Simulation summary

La3Ag3Ga6AlIn2 [F222]
functional: optPBE-vdW
volume per atom: 22.1 Å3/atom

MnNi3Ga [No. 15]
functional: PBEsol
volume per atom: 11.2 Å3/atom